## first intermediate in the wet etching of silicon nitride by HF₂⁻(aq), modeled as Si-N bond breaking in the Si(NH₂)₂F-NHSiH₃ cluster, no further explicit waters, etchant at 1 mol/L, associative path; at this point: adduct
B3LYP-D4/C-PCM results
length of the Si–N bond to the leaving group: 1.815 Å